Computed values

HSE06 gives a (100) slab of scandium sesquisulfide [Fddd, orthorhombic] (3.7-Å-thick slab) a computed direct gap Eg,dir of 2.900 eV. In experiments on bulk Sc2S3 (Fddd), the band gap is 2.8 eV.